DFT results

* tetragonal PbSc2ZrO6 (space group I-42m): MACE-MPA-0 (machine-learned potential) (remark: without LO-TO splitting) top zone-centre optical mode 698 cm⁻¹
* tetragonal MoCSi (space group I4mm): GGA-PBEsol (remark: without LO-TO splitting) top zone-centre optical mode 468 cm⁻¹